Ni (space group Fm-3m, #225) by DFT (PBEsol) => length of lattice vector a 3.463 Å, density 9.386 g/cc, ⟨dNN⟩ 2.449 Å, minimum nearest-neighbour distance for Ni 2.449 Å; vs lab value: a = 3.514 Å (ccp), density 8890 kg/m³ (298 K, 99.6% Ni)
SiO2 (space group Cc, #9), under uniaxial strain of -1.5% in the [100] direction by PET-OMAD-S (machine-learned potential) => strain energy per atom 0.586 meV/atom, uniaxial tensile stress (negative in compression) -0.567 GPa